Simulation summary

Formula, Symmetry, Theory, CIELAB lightness L*, Colour parameter a*, b* coordinate in CIELAB colour space, Chroma in the CIE L*a*b* colour space
tetragonal TiAg₃Zn₁₂, #123, r2SCAN meta-GGA, 89, -3, 2, 3
BaHf2N3, Immm, r2SCAN meta-GGA, 50, 5, -2, 5
tetragonal Ba₂ZnAl₇, #115, r2SCAN meta-GGA, 82, 0.00, -2, 2
monoclinic Ag₅AsS₅, #12, r2SCAN meta-GGA, 66, -8, 1, 8
La8IrAl2, C2/m, r2SCAN meta-GGA, 83, 0.00, 0.00, 0.00
Pd4Au4Bi, I4/mmm, r2SCAN meta-GGA, 82, 2, 3, 4
orthorhombic PdGe₃Te₄, #44, r²SCAN+rVV10, 88, 0.00, 0.00, 0.00
tetragonal RuAl₁₄, #136, r2SCAN meta-GGA, 92, 1, 1, 1
NbCoGa, P63/mmc, r2SCAN meta-GGA, 81, -1, 5, 5
Rh5ZnB2, Immm, r2SCAN meta-GGA, 82, 0.00, 4, 4
tetragonal Sr₅Zn₄In, #123, r2SCAN meta-GGA, 83, -1, 0.00, 1
orthorhombic NiCuGa₆, #65, r2SCAN meta-GGA, 87, -2, -1, 2
tetragonal Sr₂La₄P₃O₂, #139, r²SCAN+rVV10, 56, 3, -10, 10
AgZnGa2, C2/c, r2SCAN meta-GGA, 91, 0.00, 1, 1
triclinic ZnGa₆Sn, #2, r2SCAN meta-GGA, 92, -1, -4, 4
orthorhombic Sr₂Au₄In₃, #64, r2SCAN meta-GGA, 89, 0.00, 3, 3